* ordered NbW0.5Mo0.5 (P4/mmm, tetragonal): DFT (r2SCAN) states at Fermi level with spin-orbit coupling 0.55 per eV per atom
* protactinium plutonium oxide (Pa3PuO8) (Pm-3m, cubic): DFT (r2SCAN) states at Fermi level with spin-orbit coupling 0.59 per eV per atom
* Mg6PtAu12 intermetallic (R-3, rhombohedral): DFT (r2SCAN) states at Fermi level with spin-orbit coupling 0.29 per eV per atom
* Ni3Sb2Se2 (C2/m, monoclinic): DFT (r2SCAN) states at Fermi level with spin-orbit coupling 0.33 per eV per atom